Simulation summary

Crystal & System & Functional & Remark & Result \\
\hline
a-SiO2 (4.1 OH/nm²) & reaction C6H15Si* + H2O → C6H16OSi + H* at a full inhibitor layer of butyl(dimethylamino)dimethylsilane (bound by SiMe2(nBu)(NMe2) + H* → SiC6H15* + C2H7N; 2.1 per nm²), 1.45 nm² periodic slab model & optB88-vdW//r2SCAN+rVV10 & r2SCAN+rVV10 missed its lab check on layers' densities and losses; a higher saddle may lie on the way; one patch of a glass that a learned potential made; the slab has a lower form & transition-state energy relative to the adsorbed state 1.35 eV; transition-state energy relative to the separated reactants 0.86 eV \\
bare W(110) surface & tris(acetylacetonato)ruthenium adsorbed, 1.48 nm² periodic slab model & transition-state theory on optB88-vdW//r2SCAN+rVV10 & not checked against measurements; crowded by its periodic images; the adsorbed molecule has a nearly broken bond & Arrhenius activation energy for molecular desorption (250 °C) 6.77 eV; log10 of the first-order rate constant for molecular desorption in s⁻¹ at 150 °C -55.6; log10 of the first-order rate constant for molecular desorption in s⁻¹ at 250 °C -40.2; log10 of the first-order rate constant for molecular desorption in s⁻¹ at 350 °C -29.7; log10 of the first-order rate constant for molecular desorption in s⁻¹ at 450 °C -22.2 \\
amorphous Si3N4 with 4.3 NH2 and 4.3 NH per nm² & reaction N-H* + MoCp2H2 → N-MoH(C5H5)2* + H2 (MoCp2H2 = bis(cyclopentadienyl)dihydridomolybdenum) at a full inhibitor layer of acetic acid (bound by AcOH + NH2* → C2H3O2* + NH3; 4.3 per nm²), 1.16 nm² cell, gas at 10 Pa & transition-state theory on HSE06-D3(BJ)//r2SCAN+rVV10 & not checked against measurements; a spectator ligand has slipped on or left its metal; an unconfirmed saddle; its edge-sharing tetrahedra may be unusually reactive; one patch of a glass that a learned potential made; the slab has a lower form; with estimated vibrations & Arrhenius activation energy of the reaction from the adsorbed state at 250 °C 3.29 eV; log10 of the rate constant from the adsorbed state in s⁻¹ at 250 °C -20.1; log kb (base 10, backward reaction, s⁻¹) at 250 °C 0.4; log10 of the reaction probability at 250 °C -29.5 \\
bare (100) face of TiN & reaction [C5H7O2]* + Ru(cymene)(chd) → [C5H7O2]Ru(cymene)* + chd (Ru(cymene)(chd) = (1,3-cyclohexadiene)(p-cymene)ruthenium) at a full inhibitor layer of acetylacetone (enol) (bound by Hacac → C5H7O2* + ½ H2; 3.4 per nm²), less one molecule per cell,, 1.78 nm² periodic slab model & optB88-vdW//r2SCAN+rVV10 & not checked against measurements; a spectator ligand has slipped on or left its metal & reaction energy to the fully separated products, referenced to the separated reactants 2.11 eV \\
bare Mo(110) surface & reaction C8H10N* + H2 → PhNMe2 + H* at a full inhibitor layer of N,N-dimethylaniline (bound by PhNMe2 → C8H10N* + ½ H2; 2.0 per nm²), surface cell area 1.54 nm², p = 10 Pa & transition-state theory on r2SCAN+rVV10 & this method missed its lab check on layers' densities and losses & Arrhenius activation energy of the reaction from the adsorbed state at 250 °C 0.42 eV; log10(ν / s⁻¹) of the reaction out of the adsorbed state at 250 °C 9.8; log10 of the rate constant from the adsorbed state in s⁻¹ at 250 °C 5.7; log kb (base 10, backward reaction, s⁻¹) at 250 °C 5.5; Arrhenius activation energy for product desorption into the gas phase at 250 °C 2.83 eV; log10(A_des / s⁻¹) for the gaseous product at 250 °C 20.2 \\
amorphous MoO3 with 4.1 OH per nm² (a model of molybdenum's native oxide), carrying the product of O-H* + MoO2(acac)2 → O-MoO2(acac)* + Hacac & reaction MoO2(acac)* + H2 → (MoO2(acac)·H2)* (with its H-H bond parted), 1.46 nm² periodic slab model & HSE06-D3(BJ)//r2SCAN+rVV10 & not checked against measurements; from a constrained structure, not a true saddle; one patch of a glass that a learned potential made; the precursor's own reaction is doubtful & transition-state energy relative to the adsorbed state 1.83 eV; transition-state energy relative to the separated reactants 1.72 eV \\
0.25 ML O(hcp)/Ru(0001) in the (2×2) phase & MoO2Cl2 adsorbed on a full inhibitor layer of aniline (bound by aniline → C6H6N* + ½ H2; 4.0 per nm²), 1.76 nm² periodic slab model & transition-state theory on rev-vdW-DF2//r2SCAN+rVV10 & not checked against measurements; with estimated vibrations & log10 of the first-order rate constant for molecular desorption in s⁻¹ at 250 °C 12.3 \\
a-HfO2 (6.7 OH/nm²) & reaction Hf(NMe2)4 → HfC8H24N4(H)* (in which the surface's O-H bond parts, with what it took from the surface in brackets; Hf(NMe2)4 = tetrakis(dimethylamido)hafnium) at a full inhibitor layer of (dimethylamino)dimethyl(3,3,3-trifluoropropyl)silane (bound by SiMe2(C2H4CF3)(NMe2) + H* → SiC5H10F3* + C2H7N; 1.7 per nm²), less one molecule per cell,, surface cell area 1.19 nm², p = 10 Pa & transition-state theory on r2SCAN+rVV10 & not checked against measurements; a product has no bond to the surface, and might desorb; one patch of a glass that a learned potential made; the product can fall back, so it assumes a further step that takes 1 s; with estimated vibrations & base-10 logarithm of the per-site net rate in s⁻¹ at 150 °C, assuming no competing reactions -8.3; base-10 logarithm of the per-site net rate in s⁻¹ at 250 °C, assuming no competing reactions -10.5; base-10 logarithm of the per-site net rate in s⁻¹ at 350 °C, assuming no competing reactions -12.2 \\
a-Al2O3 (7.2 OH/nm²) & reaction O-H* + MoO2(acac)2 → O-MoO2(acac)* + Hacac (MoO2(acac)2 = bis(acetylacetonato)dioxomolybdenum) at a full inhibitor layer of bis(dimethylamino)dimethylsilane (bound by SiMe2(NMe2)2 + H* → SiC4H12N* + C2H7N; 1.8 per nm²), less one molecule per cell,, surface cell area 1.11 nm², p = 10 Pa & transition-state theory on HSE06-D3(BJ)//r2SCAN+rVV10 & not checked against measurements; one patch of a glass that a learned potential made; the slab has a lower form; with estimated vibrations & Arrhenius activation energy for product desorption into the gas phase at 250 °C 0.62 eV; log10[k_des(product) (s⁻¹)] at 250 °C 12.0 \\
Si(100)-(2×1), with one H on each dimer atom, carrying the product of Si-H* + Ru(C6H6)(chd) → Si-Ru(C6H6)(chd·H)* & reaction Ru(C6H6)(chd·H)* + H2 → RuH(C6H6)* + chd·H2, 1.18 nm² periodic slab model & HSE06-D3(BJ)//r2SCAN+rVV10 & not checked against measurements; a higher saddle may lie on the way; a lower path may exist; the saddle covers only part of the step & transition-state energy relative to the adsorbed state 1.03 eV; transition-state energy relative to the separated reactants 0.93 eV \\
a-WO3 with 4.1 OH/nm² (W native oxide model) & reaction O-H* + Hf(NMe2)4 → O-Hf(NMe2)3* + HNMe2 (Hf(NMe2)4 = tetrakis(dimethylamido)hafnium) at a full inhibitor layer of butylphosphonic acid (bound by BuPO3H2 + OH* → PC4H10O3* + H2O; 1.4 per nm²), 1.46 nm² periodic slab model & r2SCAN+rVV10 & not checked against measurements; a higher saddle may lie on the way; an unconfirmed saddle; may be too low, as electrons probably enter the slab's coarsely sampled conduction band; one patch of a glass that a learned potential made & transition-state energy relative to the separated reactants -0.79 eV; transition-state destabilization by the inhibitor (positive if raised), inhibited minus uninhibited surface at their respective best sites 0.61 eV \\
wurtzite-type CoO(0001) surface with a bridging OH coverage of 5.7 nm⁻² (model of the native oxide of Co) & reaction O-H* + SiMe2(NMe2)2 → O-SiMe2(NMe2)* + HNMe2 (SiMe2(NMe2)2 = bis(dimethylamino)dimethylsilane), surface cell area 1.40 nm², p = 10 Pa & transition-state theory on HSE06-D3(BJ)//r2SCAN+rVV10 & r2SCAN+rVV10 missed its lab check on sticking probabilities; a lower path may exist; includes a rearrangement of the surface; with estimated vibrations & Arrhenius activation energy of the reaction from the adsorbed state at 250 °C 1.27 eV; log10 of the rate constant from the adsorbed state in s⁻¹ at 250 °C 2.7 \\
bare Cu(111) surface & H2O adsorbed on a full inhibitor layer of benzenethiol (bound by PhSH → C6H5S* + ½ H2; 5.4 per nm²), surface cell area 1.48 nm², p = 10 Pa & transition-state theory on r2SCAN+rVV10 & this method missed its lab check on layers' densities and losses; includes a rearrangement of the surface & log10 of the equilibrium fractional coverage by the intact molecule at 250 °C, ignoring reactions -12.0 \\